## AlN(10-10) slab with each top Al terminated by a single NH2 and each top N by a single H, Al atom (in C3H10AlN2O; bonded to O and N, and to 3 N of the surface) of the adsorbed product of the step N-AlMe(OiPr)* + N2H4 → N-Al(OiPr)(NHNH2)* + CH4 (earlier: AlMe2(OiPr) monomer binds at N-H and loses Me as CH4), coverage 1.08 per nm²
r2SCAN ΔSCF on r2SCAN+rVV10 geometries results
remark: its lab check passed, but had no case like this; the product may have lower forms
binding energy offset of the aluminum 2p3/2 photoemission peak from the substrate's own peak: 0.23 eV
initial-state contribution to the Al 2p3/2 core-level shift relative to the substrate peak: -0.17 eV
Al 2p3/2 core-level shift from the substrate line (final-state part only): 0.40 eV